Calculated properties

cubic gallium phosphide, V_P-N_P complex, charge +3, Cs symmetry, local vibrational mode: the 2nd highest of 3 by HSE06 at r²SCAN's lattice → harmonic wavenumber (64-site cell, one k-point) 487 cm-1
hydroxylated α-cristobalite SiO2(101) (single silanols, 4.9 OH/nm²), band of the O-H stretch of weakly hydrogen-bonded OH bonded to Si (the higher in wavenumber of 2 such; 3 modes per cell) at the reacting site before the step O-HfCl3* + Me2NNH2 → O-HfCl2(NHNMe2)* + HCl (earlier: HfCl4 binds at O-H and loses Cl as HCl), cell area 1.6 nm² by rev-vdW-DF2 (remark: such values missed their lab check in r2SCAN+rVV10) → harmonic wavenumber (intensity-weighted mean) 3636 cm-1
Ru(0001) (clean), band of the symmetric Ru-O stretch of O bonded to three Ru (the higher in wavenumber of 2 such; one mode per cell) at the reacting site after the step RuO4 → RuO3* + O*, cell area 1.0 nm² by rev-vdW-DF2 (remark: such values missed their lab check in r2SCAN+rVV10; the product may have lower forms) → harmonic wavenumber 554 cm-1
zinc-blende gallium arsenide, H_i-S_As complex, charge 0, C3v symmetry, local vibrational mode: the highest of 4, mainly a stretch of Ga-H by HSE06 at r²SCAN's lattice → harmonic wavenumber (64-site cell, one k-point) 1702 cm-1
Mo(110) (clean), band of the Si-H stretch of SiH bonded to three Mo (one mode per cell) at the reacting site before the step Cl* + SiH3* → SiH3Cl (earlier: SiH3Cl dissociates at its bond to Cl), cell area 1.1 nm² by DFT (PBEsol) (remark: such values missed their lab check in r2SCAN+rVV10) → harmonic wavenumber 2128 cm-1
Si(100)-2×1 saturated with one NH2 and one H per dimer (NH2 groups aligned on one side of the row), band of the Si-N stretch of NH2 bonded to Hf and Si (one mode per cell) at the reacting site after the step N-H* + Hf(NEtMe)4 → N-Hf(NEtMe)3* + HNEtMe, cell area 1.2 nm² by rev-vdW-DF2 (remark: the product may have lower forms) → harmonic wavenumber 687 cm-1
ferroelectric orthorhombic hafnium oxide, H_i-Y_Hf complex, charge 0, C1 symmetry, local vibrational mode: the 2nd highest of 2, a bend or wag of H across its bond to O by HSE06 at r²SCAN's lattice → harmonic wavenumber 977 cm-1
amorphous InGaZnO4 with 6.9 OH per nm², band of the Al-Cl stretch of Cl bonded to Al (one mode per cell) at the reacting site before the step O-H* + O-AlCl2* → (O)2AlCl* + HCl (earlier: AlCl3 monomer binds at O-H and loses Cl as HCl), 1.2 nm² cell by r²SCAN+rVV10 (remark: such values missed their lab check in r2SCAN+rVV10; one small patch, and a learned potential made the glass; other bonds also changed, which the equation doesn't show) → harmonic wavenumber 538 cm-1, harmonic wavenumber with D in place of H 534 cm-1
hydroxylated α-Al2O3(0001), with 15.3 bridging OH per nm², band of the rock of CH3 bonded to N (mixed with the bend of OH bonded to two Al; antisymmetric N-C stretch of CH3 bonded to N; the 2nd highest in wavenumber of 3 such; 2 modes per cell) at the reacting site after the step O-H* + SiMe2(NMe2)2 → O-SiMe2(NMe2)* + HNMe2, 1.4 nm² cell by r²SCAN+rVV10 (remark: such values missed their lab check in r2SCAN+rVV10; the product may have lower forms) → harmonic wavenumber (intensity-weighted mean) 1174 cm-1, harmonic wavenumber with D in place of H 908 cm-1
β-phase Si3N4 (0001) surface with areal densities of 6.0 NH2/nm² and 6.0 NH/nm², band of the Si-N stretch of NH2 bonded to Si (mixed with the motion of the slab's own bonds; one mode per cell) at the reacting site before the step N-H* + B2H6 → N-B2H5* + H2, cell area 1.5 nm² by DFT (PBEsol) (remark: such values missed their lab check in r2SCAN+rVV10) → harmonic wavenumber 821 cm-1
monoclinic gallium oxide, Si_Ga-Mg_Ga complex, charge 0, at a 6-fold site of Ga and a 4-fold site of Ga, C1 symmetry, local vibrational mode: the 2nd highest of 4, mainly a stretch of O-Si by HSE06 at r²SCAN's lattice (remark: its lab check passed, but had no case like this) → harmonic wavenumber 892 cm-1
zinc-blende aluminum arsenide, O_As-O_As complex, charge +2, C2v symmetry, local vibrational mode: the highest of 10 found about its light atoms, shared by the defect's O and O by PBEsol at r²SCAN's lattice (remark: further local modes may be missing) → harmonic wavenumber (64-site cell, one k-point) 497 cm-1